DFT results

At the DFT (PBEsol) level, ordered Cs0.75Rb0.25Br (Cmmm) shows a G_VRH of 5.91 GPa, a VRH-averaged elastic modulus E of 15.35 GPa, a Poisson's ratio (Voigt–Reuss–Hill average) of 0.300, a v_L (polycrystal) of 2.360 km s⁻¹ and a polycrystalline transverse sound velocity of 1.262 km s⁻¹.

According to PET-OMat-S (machine-learned potential), SrMgScPt2 (I-4m2) has a G_VRH of 27.65 GPa, a VRH-averaged elastic modulus E of 73.78 GPa, a C11 of 99.10 GPa, a C12 of 56.20 GPa, a C13 of 59.01 GPa and a C33 of 127.1 GPa.

According to DFT (PBEsol), ordered Rb0.5K0.5NaSe0.75S0.25 (I4mm) has a G_VRH of 11.23 GPa, a VRH-averaged elastic modulus E of 28.83 GPa, a highest Γ-point phonon frequency of the simulation cell of 222.2 cm^-1, an energy of mixing ΔE_mix (reference states: RbKNa2Se2 and RbKNa2S2, both in space group P4mm) of 3.384 meV/atom, a Poisson's ratio (Voigt–Reuss–Hill average) of 0.283 and a v_L (polycrystal) of 3.552 km s⁻¹.

At the PET-OMat-S (machine-learned potential) level, In2GaSb3 (I-4m2) shows a G_VRH of 19.42 GPa, a VRH-averaged elastic modulus E of 49.61 GPa, a C11 of 66.57 GPa, a C12 of 15.52 GPa, a C13 of 29.02 GPa and a C33 of 54.08 GPa.

According to DFT (PBEsol), AuCuIn2O4 (P-6m2) has a G_VRH of 35.61 GPa, a VRH-averaged elastic modulus E of 98.24 GPa, a C11 of 176.4 GPa, a C12 of 80.00 GPa, a C13 of 111.5 GPa and a C33 of 339.5 GPa.

According to PET-OMAD-S (machine-learned potential), TaMo2N3 (Amm2) has a G_VRH of 156.4 GPa, a VRH-averaged elastic modulus E of 404.8 GPa, a Poisson's ratio (Voigt–Reuss–Hill average) of 0.294, a v_L (polycrystal) of 6.885 km s⁻¹, a polycrystalline transverse sound velocity of 3.718 km s⁻¹ and a Debye temperature from elastic constants of 570.7 K.

At the SevenNet-l3i5 (machine-learned potential) level, In3TePS (P3m1) shows a G_VRH of 22.80 GPa, a VRH-averaged elastic modulus E of 59.99 GPa, a C11 of 81.67 GPa, a C12 of 38.57 GPa, a C13 of 40.73 GPa and a C33 of 84.45 GPa.

According to PET-OMat-S (machine-learned potential), CoPt (Pmma) (remark: not the ground state) has a G_VRH of 71.00 GPa, a VRH-averaged elastic modulus E of 187.5 GPa, a highest Γ-point phonon frequency of the simulation cell of 216.8 cm^-1, a Poisson's ratio (Voigt–Reuss–Hill average) of 0.321, a v_L (polycrystal) of 4.145 km s⁻¹ and a polycrystalline transverse sound velocity of 2.131 km s⁻¹. As measured, CoPt (phase not stated) has a Young's modulus of 196.13 GPa (tempered after quenching, partly ordered).